Ni$_{5}$Ir$_{4}$ (space group #139), (110) facet, 11.0 Å thin film
functional: r²SCAN+rVV10
near-Fermi-level density of states (DOS, window half-width ≈ 0.2 eV): 1.560 states/eV per atom

In$_{2}$Sc$_{6}$N (space group #225), (111) facet, 15.4 Å thin film
functional: DFT (LDA)
near-Fermi-level density of states (DOS, window half-width ≈ 0.2 eV): 1.076 states/eV per atom

Ru$_{2}$VMg (space group #123), (110) facet, 4.2 Å thin film
functional: optB88-vdW
near-Fermi-level density of states (DOS, window half-width ≈ 0.2 eV): 1.091 states/eV per atom

GaNiPdTi (space group #216)
functional: MVS
near-Fermi-level density of states (DOS, window half-width ≈ 0.2 eV): 0.792 states/eV per atom
mean Fermi speed: 2.841 10⁵ m/s

Ti2Ag (space group I4/mmm), (101) surface, 5.6 Å film
functional: HISS
near-Fermi-level density of states (DOS, window half-width ≈ 0.2 eV): 0.595 states/eV per atom

Cr$_{3}$N$_{2}$ (space group #167), (0001) facet, 9.4 Å thin film
functional: DFT-r2SCAN
near-Fermi-level density of states (DOS, window half-width ≈ 0.2 eV): 0.821 states/eV per atom

NiIrY$_{2}$ (space group #225)
functional: WC
near-Fermi-level density of states (DOS, window half-width ≈ 0.2 eV): 0.566 states/eV per atom
mean Fermi speed: 5.844 10⁵ m/s

Mn$_{5}$Nb$_{4}$Ta (space group #123), (101) facet, 11.9 Å thin film
functional: vdW-DF3-opt1
near-Fermi-level density of states (DOS, window half-width ≈ 0.2 eV): 0.815 states/eV per atom

VB3 (space group R-3m), (11-20) surface, 5.8 Å film
functional: DFT (LDA)
near-Fermi-level density of states (DOS, window half-width ≈ 0.2 eV): 0.338 states/eV per atom

ReMoS$_{3}$Se (space group #8)
functional: r²SCAN+D3(BJ)
near-Fermi-level density of states (DOS, window half-width ≈ 0.2 eV): 0.466 states/eV per atom

Ga$_{2}$InRhSc$_{4}$ (space group #166), (10$\bar{1}$0) facet, 5.5 Å thin film
functional: DFT-PBEsol
remark: doubtful: this method may have relaxed the cell to another structure than the given one
near-Fermi-level density of states (DOS, window half-width ≈ 0.2 eV): 0.904 states/eV per atom

Mg3Sc4Cu (space group P4/mmm), (110) surface, 6.9 Å film
functional: r²SCAN+D3(BJ)
near-Fermi-level density of states (DOS, window half-width ≈ 0.2 eV): 1.236 states/eV per atom